PBEsol on r²SCAN geometries predicts that an interstitial Ba solute atom in organically modified silicate glass (SiCOH) with two methyl groups to every three Si (charge +2, mean over cells) (remark: not checked against measurements; the glass is a bond-switching model; a saddle is unconfirmed) has a barrier to migrate 10 Å from its lowest site of 1.71 eV.